Simulation summary

According to r2SCAN, an N dangling bond (backed by two Si) with added F near the interface of nitrided SiO2 on Si(001) (2.0 Å into the amorphous SiO2 from interface 2) (remark: one site in one model; the site was built around H, so may be tight; a lower structure may be missing; not checked against measurements) has a binding energy (positive if bound) relative to a free F atom (Fermi level at the VBM of Si) of 2.21 eV, a binding energy (positive if bound) relative to a free F atom (Fermi level at mid-gap of Si) of 1.83 eV and a binding energy (positive if bound) relative to a free F atom (Fermi level at the CBM of Si) of 1.45 eV. According to HISS, oxygen-vacancy–fluorine complex near the interface of an amorphous Al2O3 film on amorphous InGaZn4O7 (d_int = 0.2 Å (in a-Al2O3, from interface #1)) (remark: one site in one model; a nearby site is lower; a lower state of another sort isn't counted; a lower structure may be missing; not checked against measurements) has a binding energy (positive if bound) relative to a free F atom (Fermi level at the VBM of amorphous InGaZn4O7) of 2.98 eV and a binding energy (positive if bound) relative to a free F atom (Fermi level at mid-gap of amorphous InGaZn4O7) of 4.68 eV. According to HSE06, oxygen-vacancy–fluorine complex near the interface of an amorphous Al2O3 film on amorphous SiO2 (d_int = 0.6 Å (in a-Al2O3, from interface #1)) (remark: one site in one model; includes a wider rearrangement of the stack; not checked against measurements) has a binding energy (positive if bound) relative to a free F atom (Fermi level at the CBM of amorphous Al2O3) of 5.67 eV. According to HISS, an As dangling bond (backed by one As, one Ga and one In) with added F near the interface of Al2O3 on As-terminated In0.5Ga0.5As(001) (at a depth of 0.9 Å in In0.5Ga0.5As, measured from interface 1 between its upper As-terminated (001) face and Al2O3) (remark: one site in one model; the carrier is trapped on other atoms nearby; the site was built around H, so may be tight; a lower structure may be missing; the passivant doesn't stay bonded at the defect; the defect moves or rebonds away from this site; not checked against measurements) has a binding energy (positive if bound) relative to a free F atom (charge 0 before and after) of 4.88 eV and a binding energy (positive if bound) relative to a free F atom (Fermi level at the VBM of In0.5Ga0.5As) of 4.91 eV. According to r2SCAN, oxygen-vacancy–fluorine complex near the interface of an amorphous Al2O3 film on amorphous In3GaZn2O8 (d_int = 0.4 Å (in a-Al2O3, from interface #1)) (remark: one site in one model; a lower structure may be missing; not checked against measurements) has a binding energy (positive if bound) relative to a free F atom (Fermi level at the VBM of amorphous In3GaZn2O8) of 3.60 eV, a binding energy (positive if bound) relative to a free F atom (Fermi level at mid-gap of amorphous In3GaZn2O8) of 4.19 eV and a binding energy (positive if bound) relative to a free F atom (Fermi level at the CBM of amorphous In3GaZn2O8) of 4.78 eV. According to r2SCAN, a carbon dangling bond (three silicon neighbors) with added fluorine near the interface between SiO2 and the polar faces of 4H-SiC (model 3) (4H-SiC(000-1) C-face/SiO2, interface no. 2, 0.9 Å on the semiconductor side) (remark: one site in one model; the site was built around H, so may be tight; a lower structure may be missing; not checked against measurements) has a binding energy (positive if bound) relative to a free F atom (charge 0 before and after) of 4.09 eV, a binding energy (positive if bound) relative to a free F atom (Fermi level at the VBM of 4H-SiC) of 4.09 eV, a binding energy (positive if bound) relative to a free F atom (Fermi level at mid-gap of 4H-SiC) of 4.09 eV and a binding energy (positive if bound) relative to a free F atom (Fermi level at the CBM of 4H-SiC) of 2.90 eV. At the r2SCAN level, oxygen-vacancy–fluorine complex near the interface of an amorphous Al2O3 film on amorphous InGaZnO4 (d_int = 6.6 Å (in a-InGaZnO4, from interface #2)) (remark: one site in one model; a lower structure may be missing; not checked against measurements) shows a binding energy (positive if bound) relative to a free F atom (Fermi level at the VBM of amorphous InGaZnO4) of 3.51 eV, a binding energy (positive if bound) relative to a free F atom (Fermi level at mid-gap of amorphous InGaZnO4) of 4.26 eV and a binding energy (positive if bound) relative to a free F atom (Fermi level at the CBM of amorphous InGaZnO4) of 5.02 eV. At the r2SCAN level, oxygen-vacancy–fluorine complex near the interface of an amorphous HfO2 film on amorphous InGa3Zn2O8 (d_int = 0.7 Å (in a-InGa3Zn2O8, from interface #1)) (remark: one site in one model; a nearby site is lower; a lower state of another sort isn't counted; a lower structure may be missing; not checked against measurements) shows a binding energy (positive if bound) relative to a free F atom (Fermi level at the VBM of amorphous InGa3Zn2O8) of 2.84 eV, a binding energy (positive if bound) relative to a free F atom (Fermi level at mid-gap of amorphous InGa3Zn2O8) of 3.70 eV and a binding energy (positive if bound) relative to a free F atom (Fermi level at the CBM of amorphous InGa3Zn2O8) of 4.55 eV.